Compound & Case & Functional & Remark & Energy of the highest filled state with respect to the polar Pca2_1 phase's, with the anions as the alignment reference [eV] & Conduction band minimum relative to that of the polar Pca21 phase (aligned at the anions) [eV] \\
\hline
tetragonal (P42/nmc) HfO2 with La on 6.25% of the cation sites and V on 6.25% of the cation sites & stress-free, one quasi-random Hf28La2V2O64 cell & HSE06 on r²SCAN+rVV10 geometries & not checked against measurements; the tetragonal cell is distorted, and is tetragonal only on average & 0.04 & 0.61 \\
t-Hf$_{0.5}$Zr$_{0.5}$O$_2$ (space group P42/nmc) co-doped with 6.25% Al and 6.25% Gd on cation sites plus 3.12% compensating V_O per O site & stress-free, Hf$_{14}$Zr$_{14}$Al$_2$Gd$_2$O$_{62}$ SQS supercell, one configuration & HSE06 on r²SCAN+rVV10 geometries & not checked against measurements; the tetragonal cell is distorted, and is tetragonal only on average; 4f levels left out & 0.04 & 0.53 \\